Computed values

Mo (molybdenum) (Im-3m), randomly distributed Ar_Mo substitutional defects, concentration of 6.0 per 100 host sites | DFT-PBEsol | typical Ar–Ar NN distance: 2.98 Å | typical dNN(Ar→Mo): 2.61 Å | typical Mo–Mo NN distance: 2.65 Å